Task: estimate the r2SCAN+rVV10 result for the PdSi(011)–Tl(0001) interface.
Answer: separation work 1.33 J/m², work of adhesion (capped at twice the metal surface energy) 0.94 J/m², wetting angle 0 degrees and equilibrium interface separation deq 2.15 Å

Task: estimate the r2SCAN+rVV10 result for the La₂SiO₅(1̄01)–Rh(001) interface.
Answer: equilibrium interface separation deq 1.61 Å